First-principles data

Q: What does HSE06 on r²SCAN geometries give for an O atom (bonded to 1 In and 3 Ga; 2.63 Å from the defect) (the higher in coupling of 2 such) at interstitial H (charge +1; as a hydroxyl; nearest metals Ga at 2.3 Å, In at 2.6 Å, Ga at 2.6 Å, Zn at 2.7 Å and Ga at 2.9 Å) in a-InGaZnO$_4$ (remark: such values missed their lab check; a learned potential made the glass)?
A: The quadrupole coupling C_Q of ¹⁷O is 2.68 MHz.